crystal  symmetry  method  volume [Å³ per atom]
BiNaSeTe  R3m, no. 160  SevenNet-0 (machine-learned potential)  30.6
SnGeSi  C2/m, no. 12  GGA-PBEsol  25.4